Computed values

crystal	space group	system	theory	net magnetic moment μ [μ_B/atom]
FeIn2S4	Fd-3m	+1.2% uniaxial strain along [001]	DFT (PBEsol)	0.57
CoMn<sub>2</sub>O<sub>3</sub>	Immm	(001) biaxial strain, ε<sub>∥</sub> = -2.4%, ε<sub>⊥</sub> = 0	DFT (PBEsol)	1.82
MnRb<sub>4</sub>O<sub>4</sub>	P-1	-	PBE+U	0.33
VTi	I4<sub>1</sub>/amd	constrained to the TiNb lattice	DFT (PBE)	0.35